compound	space group	functional	remark	energy of mixing from Cu2V2O7 and Ni2V2O7 in the C2/c structure [meV/atom]
triclinic V4Ni3CuO14	P1	HSE06	doubtful: it includes the strain energy of another functional's geometry	1.074